Simulation summary

[DFT (PBEsol)] tetragonal Ru₄Ag₂PtNi [P4/mmm, tetragonal]: density ρ = 12.80 g/cm³, mean NN distance = 2.632 Å, lattice constant a = 4.595 Å, c = 10.74 Å, mean first-shell distance at the Ru site = 2.802 Å
[PBE+D3(BJ)] Janus SnSSe: formation energy = -0.44 eV atom⁻¹
[PET-MAD-S 1.6+D3(BJ) (machine-learned potential)] Cs2BrI [P4/mmm]: C44 = 8.73 GPa
[rSCAN] trigonal MoCr₂ZrN₄ [P3m1, trigonal] (remark: not the ground state; doubtful: it includes the strain energy of another functional's geometry): formation energy = -0.81 eV atom⁻¹